Simulation summary

Crystal	Space group	Method	Density [g/cm³]	Energy above competing phases [meV/atom]	Cohesive energy [eV/atom]
B$_{2}$ClH$_{5}$	P2$_{1}$	r2SCAN+rVV10	1.05	6	3.43